HBr-treated amorphous HfO2 (bare before treatment, 7.5 HBr/nm² adsorbed), lateral cell area of 1.20 nm²; r2SCAN+rVV10 (remark: a rebuilt layer, which a real surface needn't reach; from a provisional projection; one patch of a glass that a learned potential made); mean ICOHP per H–O bond, added H with 1 O neighbours: -8.81 eV; mean BO(H–O) by ICOBI, added H bonded to 1 O: 0.71